Task: estimate the DFT-LDA result for a Ga_{Si} center in ordered TiSi0.5Ge0.5 (Pmmm) (1 of 8 replaced).
Answer: density of states within about 0.4 eV of the Fermi level 0.629 states/eV per atom

Task: estimate the WC result for a Zr_{Sc} center in ScTaMo4 (F-43m) (1 of 4 replaced).
Answer: density of states within about 0.4 eV of the Fermi level 0.589 states/eV per atom